First-principles data

NaAgNb2O6 in R3
functional: WC
calculated minimum direct energy gap: 1.831 eV

CO2 in P6422
functional: DFT (PBE)
calculated minimum direct energy gap: 6.258 eV